Calculated properties

With PBEsol on r²SCAN+rVV10 geometries, we obtain for rock-salt MgO with 12 Be for Mg in 16 formula units (lowest arrangement found, stress-free, space group C2/m, pseudocubic axes a ≤ b ≤ c) (remark: not checked against measurements; the rock-salt cell is probably only metastable; the structure is a saddle, not a minimum) a ⟨Z*aa⟩ of O of -2.11 e, an average Born effective charge of O along the b axis of -2.11 e and a mean O Born charge Z* parallel to the c axis of -1.99 e.